## beta-Si₃N₄, C_{Si}-B_{Si} pair, N↑ − N↓ equivalent to 1 μB at q = -2 and 0 μB at q = -3
r2SCAN results
remark: the pair isn't bound at some charges
total mass-weighted distortion ΔQ (-2/-3): 3.48 amu^½ Å
largest atom displacement on changing charge state, -2/-3: 0.75 Å

## cubic GaAs, V_{Ga}-Be_{Ga} pair, overall spin moment 3 μB when the defect charge is -1, 2 μB when it is -2, metastable arrangement when it is -1
HSE06 results
remark: the spin is unsure; the pair isn't bound at some charges
total mass-weighted distortion ΔQ (-1/-2): 2.86 amu^½ Å
largest atom displacement on changing charge state, -1/-2: 0.14 Å

## ZrSiO4 [I41/amd], vacancy of O, net spin 0 μB at charge 0 and 1 μB at charge -1
r2SCAN results
total mass-weighted distortion ΔQ (0/-1): 1.60 amu^½ Å
largest atom displacement on changing charge state, 0/-1: 0.13 Å

## diamond cubic Si [Fd3̄m, #227], Oᵢ-Au_{Si} pair, N↑ − N↓ equivalent to 0 μB at q = +1 and 1 μB at q = 0
HSE06 results
total mass-weighted distortion ΔQ (+1/0): 1.48 amu^½ Å
largest atom displacement on changing charge state, +1/0: 0.09 Å

## monoclinic ZrO₂, Ag_{Zr} defect, overall spin moment 1 μB when the defect charge is +2, 0 μB when it is +1, metastable arrangement when it is +1
DD-r2SCAN results
remark: the same atoms are lower as another defect
total mass-weighted distortion ΔQ (+2/+1): 2.43 amu^½ Å
largest atom displacement on changing charge state, +2/+1: 0.13 Å

## wurtzite GaN, Nᵢ-In_{Ga} pair, N↑ − N↓ equivalent to 1 μB at q = +2 and 2 μB at q = +1
HSE06 results
remark: the pair isn't bound at some charges
total mass-weighted distortion ΔQ (+2/+1): 2.33 amu^½ Å
largest atom displacement on changing charge state, +2/+1: 0.18 Å

## MgO (magnesium oxide) [Fm3̄m, #225], B_{Mg} defect, N↑ − N↓ equivalent to 0 μB at q = +1 and 1 μB at q = 0
HISS results
total mass-weighted distortion ΔQ (+1/0): 1.52 amu^½ Å
largest atom displacement on changing charge state, +1/0: 0.22 Å

## Si on Hf's site near the interface of monoclinic HfO2(001) on amorphous SiO2, in monoclinic HfO₂, 1.3 Å from interface 1, at a 7-O coordinated site
HSE06 results
remark: one site in one model; this method missed its lab check; includes rebonding
mass-weighted distortion ΔQ (0/-2): 10.5 amu^½ Å

## O_i near the a-ZrO₂/a-Al₂O₃ interface, 5.1 Å from interface 2 in a-Al₂O₃, bonded to 2 O for q = +2 and to 3 Al for q = -2
HSE06 results
remark: one site in one model; the defect moves or rebonds away from this site; its depth differs with its charge; this method missed its lab check; includes rebonding
mass-weighted distortion ΔQ (+2/0): 19.7 amu^½ Å

## 4H-SiC, Ti_{Si}-Ge_{Si} pair, on a hexagonal Si lattice site and a quasi-cubic Si lattice site, respectively, total spin moment 0 μB in the 0 charge state and 1 μB in the -1 charge state
HISS results
remark: the pair isn't bound at some charges
total mass-weighted distortion ΔQ (0/-1): 0.79 amu^½ Å
largest atom displacement on changing charge state, 0/-1: 0.08 Å

## zincblende GaP, Pt_{Ga} defect, N↑ − N↓ equivalent to 0 μB at q = -1 and 1 μB at q = -2
HISS results
remark: the spin is unsure
total mass-weighted distortion ΔQ (-1/-2): 4.41 amu^½ Å
largest atom displacement on changing charge state, -1/-2: 0.21 Å

## Ga_Hf point defect close to the interface of amorphous HfO₂ on amorphous InGaZn₄O₇, a-HfO₂ side, 2.1 Å from interface 2, site with 8 O nearest neighbors
HSE06 results
remark: one site in one model; involves a charge at which the stack's own anions bond to each other; this method missed its lab check; includes rebonding
mass-weighted distortion ΔQ (+1/-1): 16.7 amu^½ Å